Calculated properties

clean (2 × 1) Si(001) surface, band of the symmetric C-H stretch of CH3 bonded to Si (one mode per cell) at the reacting site after the step SiH3CH3(g) → SiH2CH3* + H* (at the two atoms of one dimer (bare Si and bare Si)), slab model with a cell area of 2.4 nm² by r2SCAN+rVV10 (remark: the product may have lower forms) -> mean internuclear distance r of the bonds taking part in the stretch 1.093 angstrom, bond-projected interatomic force constant in Cartesian coordinates 30.4 eV/Å²
hydroxylated monoclinic HfO2(-111), with 2.3 terminal OH and 2.3 bridging OH per nm², band of the C-C stretch of CH bonded to two C (mixed with the bend of CH bonded to two C; the highest in wavenumber of 3 such; 2 modes per cell) at the reacting site after the step OH* + aniline → NHPh* + H2O, 1.3 nm² cell by r2SCAN+rVV10 (remark: the product may have lower forms) -> mean internuclear distance r of the bonds taking part in the stretch 1.395 angstrom, bond-projected interatomic force constant in Cartesian coordinates 31.5 eV/Å², weight of the assigned motion in the band 60 %
β-Si3N4(0001) with 6.0 NH2 and 6.0 NH per nm², band of the antisymmetric N-C stretch of CH3 bonded to N (mixed with the skeletal bend at Si bonded to two C and two N; one mode per cell) at the reacting site after the step N-H* + SiMe2(NMe2)2 → N-SiMe2(NMe2)* + HNMe2, 1.5 nm² cell by PBEsol (remark: the product may have lower forms) -> mean internuclear distance r of the bonds taking part in the stretch 1.448 angstrom
amorphous SiO2 with 4.1 OH/nm², band of the O-H stretch of weakly hydrogen-bonded OH bonded to Si (2 modes per cell) at the reacting site before the step O-H* + O-HfCl3* → (O)2HfCl2* + HCl (earlier: HfCl4 binds at O-H and loses Cl as HCl), slab model with a cell area of 1.5 nm² by rev-vdW-DF2 (remark: one small patch, and a learned potential made the glass) -> mean internuclear distance r of the bonds taking part in the stretch 0.976 angstrom
hydroxylated α-Al2O3(0001) surface with 15.3 bridging OH groups per nm², band of the C-C stretch of CH bonded to two C and Hf (mixed with the bend of CH bonded to two C and Hf; the 2nd highest in wavenumber of 4 such; 2 modes per cell) at the reacting site after the step O-H* + Hf(MeCp)2Me(OMe) → O-Hf(MeCp)2(OMe)* + CH4, slab model with a cell area of 1.4 nm² by rev-vdW-DF2 (remark: the product may have lower forms) -> mean internuclear distance r of the bonds taking part in the stretch 1.420 angstrom